Calculated properties

| Formula | Symmetry | Theory | Remark | Energy of mixing from NaCu4S4 and NaCu4O4 in the P-3m1 structure [meV/atom] |
|---|---|---|---|---|
| NaCu4SO3 | P3m1, no. 156 | PBE | doubtful: the cell and its end members may not have kept one structure | 60.94 |